| crystal | space group | method | calculated energy gap for the semiconducting spin direction [eV] |
|---|---|---|---|
| LiBaPu2Br8 | P2/m, no. 10 | r2SCAN+rVV10 | 5.00 |
| BiMnSe3 | P2_1/m, no. 11 | r2SCAN+rVV10 | 0.97 |